c-silicon, Ir_i, spin magnetic moments of 1 and 0 μB in charge states 0 and -1, respectively | r²SCAN (remark: such values missed their lab check) | Franck–Condon relaxation energy in charge state 0 after a vertical transition from charge state -1 0.13 eV | HR factor, q = 0, starting at the q = -1 geometry 13 | effective phonon frequency ħΩ for charge state 0 in the 0/-1 configuration coordinate diagram 10 meV | Franck–Condon relaxation energy in charge state -1 after a vertical transition from charge state 0 0.16 eV | HR factor, q = -1, starting at the q = 0 geometry 17 | effective phonon frequency ħΩ for charge state -1 in the 0/-1 configuration coordinate diagram 10 meV
monoclinic HfO2 (P21/c), Cu on Hf's site, net spin 1 μB at charge 0 and 2 μB at charge -1, in a metastable form at charge -1 | HISS (remark: the same atoms are lower as another defect; such values missed their lab check) | Franck–Condon relaxation energy in charge state 0 after a vertical transition from charge state -1 1.24 eV | HR factor, q = 0, starting at the q = -1 geometry 26 | effective phonon frequency ħΩ for charge state 0 in the 0/-1 configuration coordinate diagram 42 meV | Franck–Condon relaxation energy in charge state -1 after a vertical transition from charge state 0 1.32 eV | HR factor, q = -1, starting at the q = 0 geometry 30 | effective phonon frequency ħΩ for charge state -1 in the 0/-1 configuration coordinate diagram 39 meV
4H-silicon carbide (P63mc), Pt_Si, h configuration on the Si sublattice, M(q = +2) = 0 μ_B, M(q = +1) = 1 μ_B | DD-r2SCAN (remark: such values missed their lab check) | Franck–Condon relaxation energy in charge state +2 after a vertical transition from charge state +1 0.28 eV | HR factor, q = +2, starting at the q = +1 geometry 4.2 | effective phonon frequency ħΩ for charge state +2 in the +2/+1 configuration coordinate diagram 55 meV | Franck–Condon relaxation energy in charge state +1 after a vertical transition from charge state +2 0.30 eV | HR factor, q = +1, starting at the q = +2 geometry 4.4 | effective phonon frequency ħΩ for charge state +1 in the +2/+1 configuration coordinate diagram 58 meV
beta-Si3N4 (P63/m), Ta on Si's site, net spin 0 μB at charge +1 and 1 μB at charge 0 | HSE06 (remark: such values missed their lab check) | Franck–Condon relaxation energy in charge state +1 after a vertical transition from charge state 0 0.76 eV | HR factor, q = +1, starting at the q = 0 geometry 17 | effective phonon frequency ħΩ for charge state +1 in the +1/0 configuration coordinate diagram 37 meV | Franck–Condon relaxation energy in charge state 0 after a vertical transition from charge state +1 0.72 eV | HR factor, q = 0, starting at the q = +1 geometry 16 | effective phonon frequency ħΩ for charge state 0 in the +1/0 configuration coordinate diagram 36 meV
α-quartz silica (P3221), Nb_Si, spin magnetic moments of 1 and 2 μB in charge states 0 and -1, respectively | DD-r2SCAN (remark: such values missed their lab check) | Franck–Condon relaxation energy in charge state 0 after a vertical transition from charge state -1 1.39 eV | HR factor, q = 0, starting at the q = -1 geometry 34 | effective phonon frequency ħΩ for charge state 0 in the 0/-1 configuration coordinate diagram 34 meV | Franck–Condon relaxation energy in charge state -1 after a vertical transition from charge state 0 1.35 eV | HR factor, q = -1, starting at the q = 0 geometry 33 | effective phonon frequency ħΩ for charge state -1 in the 0/-1 configuration coordinate diagram 34 meV
InGaZnO4 (P2/m), vacancy of O next to a vacancy of Zn, with its cations ordered, on the O site with 2 Ga + 2 Zn neighbours at a mean 1.99 Å, net spin 0 μB at charge +2 and 1 μB at charge +1, in a metastable form at charge +1 | HISS (remark: one charge is never the lowest (negative U); from an extrapolated curve; such values missed their lab check) | Franck–Condon relaxation energy in charge state +1 after a vertical transition from charge state +2 1.20 eV | HR factor, q = +1, starting at the q = +2 geometry 44
wurtzite gallium nitride, Ca_Ga–H_i, spin magnetic moments of 1 and 0 μB in charge states +1 and 0, respectively | DD-r2SCAN (remark: from an extrapolated curve; such values missed their lab check) | Franck–Condon relaxation energy in charge state +1 after a vertical transition from charge state 0 0.53 eV | HR factor, q = +1, starting at the q = 0 geometry 14